Fe3GaO6 [P21/c]
functional: r2SCAN+U
largest site-resolved magnetic moment: 3.91 μ_B
spontaneous magnetization: 0.00 T
FM stabilisation energy against the most favourable competing order: -237 meV per magnetic atom

Li₂FeN₂ [Ibam]
functional: PBEsol
largest site-resolved magnetic moment: 1.03 μ_B
spontaneous magnetization: 0.00 T
abs((N_↑ − N_↓)/(N_↑ + N_↓)) at EF: 0.00 %
FM stabilisation energy against the most favourable competing order: -36 meV per magnetic atom

FeCoNi4 [Pmmm]
functional: r2SCAN
largest site-resolved magnetic moment: 3.02 μ_B
spontaneous magnetization: 1.35 T
abs((N_↑ − N_↓)/(N_↑ + N_↓)) at EF: 60 %
FM stabilisation energy against the most favourable competing order: 41 meV per magnetic atom

Mg₂WFe [Cmcm]
functional: r2SCAN
largest site-resolved magnetic moment: 1.92 μ_B
spontaneous magnetization: 0.00 T
abs((N_↑ − N_↓)/(N_↑ + N_↓)) at EF: 0.00 %
FM stabilisation energy against the most favourable competing order: -36 meV per magnetic atom

VO2 [Pmn21]
functional: r2SCAN+U
remark: the magnetic order is undecided
largest site-resolved magnetic moment: 0.82 μ_B
spontaneous magnetization: 0.39 T

Cu₃TcO₄ [P4̄3m]
functional: r2SCAN+U
largest site-resolved magnetic moment: 0.89 μ_B
spontaneous magnetization: 0.00 T
FM stabilisation energy against the most favourable competing order: -17.3 meV per magnetic atom

MoMn₄OsZn₂C [Pmmm]
functional: revTPSS
largest site-resolved magnetic moment: 2.21 μ_B
spontaneous magnetization: 0.93 T
abs((N_↑ − N_↓)/(N_↑ + N_↓)) at EF: 0.00 %
FM stabilisation energy against the most favourable competing order: 24 meV per magnetic atom

Cr₂O₃(PO₄) [P1]
functional: r2SCAN+U
largest site-resolved magnetic moment: 2.31 μ_B
spontaneous magnetization: 0.26 T
FM stabilisation energy against the most favourable competing order: 1 meV per magnetic atom